With r2SCAN+rVV10, we obtain for scandium and niobium co-doped ZrO₂, monoclinic P21/c polymorph, 6.25% and 6.25% of cation sites respectively (stress-free, one quasi-random Zr28Sc2Nb2O64 cell) an effective CN of Sc of 6.5, an average bond distance of Sc to its bonded neighbors of 2.150 Å, an effective CN of Zr of 6.7, an average bond distance of Zr to its bonded neighbors of 2.140 Å, an effective CN of Nb of 6.5 and an average bond distance of Nb to its bonded neighbors of 2.045 Å. Calculations on non-polar orthorhombic (Pbcn) ZrO2 with Sc on 6.25% of the cation sites and Ta on 6.25% of the cation sites (stress-free, one quasi-random Zr28Sc2Ta2O64 cell) with r2SCAN+rVV10 yield an effective CN of Sc of 5.9, an average bond distance of Sc to its bonded neighbors of 2.107 Å, an effective CN of Zr of 5.7, an average bond distance of Zr to its bonded neighbors of 2.094 Å, an effective CN of Ta of 5.7 and an average bond distance of Ta to its bonded neighbors of 1.984 Å.